Calculated properties

| formula | space group | theory | mass density [g/cm3] | ⟨dNN⟩ [Å] | length of lattice vector a [Å] | avg. NN distance at the Ca site (12 neighbors) [Å] | experimental value |
|---|---|---|---|---|---|---|---|
| Ca2RuH6 | Fm-3m, #225 | PBEsol | 3.440 | 1.886 | 7.124 | 2.520 | density 3.32 g/cm³ (fluorite-type metal lattice), a = 7.24 Å (fluorite-type metal lattice, X-ray powder diffraction) |